First-principles data

Crystal, Symmetry, Case, experimental value, Method, Result
MgAlSb, P3m1, -, -, r2SCAN+rVV10, magnetic moment per atom 0.0 μB per atom
TiScMnO5, P2_1/m, -, -, r2SCAN+U, calculated electronic band gap 1.2 eV
NbHfSi2, P2_1/m, -, -, r²SCAN, mass per unit volume 8.44 g cm⁻³; formation energy with respect to competing phases 81 meV/atom; cohesive energy of the solid 6.25 eV/atom; total DOS at the Fermi energy 0.40 per eV per atom
Cs2Mg3Te4, Ibam, -, -, G0W0 from r2SCAN, calculated difference between the direct and fundamental G0W0 band gaps without excitonic effects 0.00 eV
Li2Co2Rh2Ga5, R-3m, -, -, r²SCAN, mass per unit volume 7.95 g cm⁻³; formation energy with respect to competing phases 22 meV/atom; cohesive energy of the solid 3.86 eV/atom; total DOS at the Fermi energy 0.35 per eV per atom
Cr2BaTe4, P-1, -, -, r²SCAN, formation enthalpy -0.9 eV/atom
claudetite (As2O3), P21/c, -, "band gap = 4.0 eV (monoclinic), density = 4020 kg/m³, or 4.02 g/cm³ (monoclinic (claudetite II))", HSE06+D3, calculated direct gap Eg^dir 5.03 eV; mass per unit volume 4.15 g cm⁻³; formation energy with respect to competing phases 8 meV/atom
TiAlLaSrO6, R3, -, -, HSE, calculated electronic band gap 4.6 eV
Cu2OsTi8Te, C2/m, -, -, HSE06+D3, magnetic moment per atom 0.0 μB per atom
SrHfPtAu2, Pmma, -, -, r²SCAN, formation enthalpy -0.9 eV/atom
Heusler TiFe2Sb, -, "double counting: fixed, bands: r2scan, kelvin: 600", -, "r2SCAN+DMFT at 600 K with a fixed double counting, paramagnetic", "DMFT bandgap Eg in the PM phase 0.0 eV; DMFT long-time local moment along one axis in the paramagnetic state, maximum over sites 0.80 μB; largest equal-time local moment along one axis in DMFT 1.78 μB"
NiLa2O5, Cccm, -, -, r2SCAN+U, mass per unit volume 6.79 g cm⁻³; formation energy with respect to competing phases 151 meV/atom; total DOS at the Fermi energy 0.33 per eV per atom
Ir5Ca, P6/mmm, -, -, r²SCAN, highest magnetic moment on any atom 0.16 μB; saturation magnetic polarisation Js 0.06 T; abs(P(EF)) 9 %
V2Rh3O10, P4_2/mnm, -, -, r2SCAN+DMFT at 600 K, "spectral weight on magnetic ions normalised to the total at the poorer edge of the DMFT energy gap, assigned 0 if there is no gap or a broad band sets it 0.00 %"
BiCdNa3O, Cmcm, -, -, r2SCAN+rVV10, volume 22 Å^3/atom
K4MnGa3O12H4, P1, -, -, r²SCAN, volume 14 Å^3/atom